DFT (r2SCAN) gives the (101) surface of V2SiO5 in Fddd a surface energy of 1.5 J/m².
DFT (r2SCAN) predicts that ordered In0.25Ga0.75As(211) surface in #121 has a surface energy of 0.8 J/m².
DFT (r2SCAN) gives PtSnO4(010) surface in #65 a surface energy of 1.3 J/m².
DFT (r2SCAN) gives V2MoN3(10-12) surface in #187 a surface energy of 2.7 J/m².
DFT (r2SCAN) gives MgMo2N2S2(0001) surface in #164 a surface energy of 0.0 J/m².
r²SCAN+rVV10 gives the (110) surface of SiS2F12 in Pnnm a surface energy of 0.2 J/m².
DFT (r2SCAN) predicts that half-Heusler YPdBi(310) surface has a surface energy of 1.1 J/m².
r²SCAN+rVV10 gives the (110) surface of InRh3S6 in I41/amd (remark: may be polar) a surface energy of 0.9 J/m².
r²SCAN+rVV10 predicts that ThCu2P2(10-12) surface in #164 has a surface energy of 1.0 J/m².
DFT (LDA) gives HgInPb3Bi(0001) surface in #174 a surface energy of 0.5 J/m².
r²SCAN+rVV10 predicts that the (001) surface of Ge5P12Se5 in P21/m has a surface energy of 0.1 J/m².
DFT (r2SCAN) gives KNa2Pb3Mg3In3Se12(100) surface in #74 a surface energy of 0.3 J/m².
DFT (r2SCAN) gives half-Heusler TiNiGe(111) surface (nonmagnetic calculation) a surface energy of 2.1 J/m².
r²SCAN+rVV10 gives Be2SiTe4(114) surface in #82 (remark: may be polar) a surface energy of 0.7 J/m².
DFT (r2SCAN) predicts that Zr6Al2N(211) surface in #225 has a surface energy of 1.8 J/m².
DFT (r2SCAN) predicts that Ta3B2(210) surface in #127 has a surface energy of 3.6 J/m².
DFT (r2SCAN) predicts that Cs2Te3(111) surface in #36 has a surface energy of 0.2 J/m².
DFT (r2SCAN) predicts that PtCu3Be4(213) surface in #139 has a surface energy of 2.0 J/m².
DFT (r2SCAN) predicts that Y2Ti3O9(010) surface in #62 has a surface energy of 1.2 J/m².
DFT (r2SCAN) gives the (110) surface of Mg4In in I4/m a surface energy of 0.8 J/m².
DFT (r2SCAN) predicts that ScGa2Al(100) surface in #123 has a surface energy of 1.1 J/m².
DFT (r2SCAN) gives the (01-13) surface plane of CsTiWO4(AsO4) in #143 (remark: perhaps lowered by a distortion) a surface energy of 0.4 J/m².
DFT (r2SCAN) gives K5Te(001) surface in #59 a surface energy of 0.1 J/m².
r²SCAN+rVV10 predicts that Bi2Se3(110) surface in #70 has a surface energy of 0.3 J/m².
DFT (r2SCAN) predicts that V2Mo3H(001) surface in #119 has a surface energy of 2.8 J/m².
DFT (r2SCAN) gives LiAg6Au(112) surface in #123 a surface energy of 0.9 J/m².
r²SCAN+U gives the (100) surface of MgNiMnF6 in P-421m a surface energy of 0.8 J/m².
DFT (r2SCAN) gives the (001) surface of Re6OsIr in Pmm2 a surface energy of 3.1 J/m².
DFT (r2SCAN) predicts that ZrNb6(12-30) surface in #148 has a surface energy of 2.2 J/m².
r²SCAN+rVV10 predicts that TaOsAs(101) surface in #62 has a surface energy of 1.8 J/m².
DFT (r2SCAN) gives ZrNiBi(100) surface in #216 (nonmagnetic calculation) a surface energy of 1.0 J/m².
DFT (r2SCAN) gives cubic KTaO3(310) surface a surface energy of 1.1 J/m².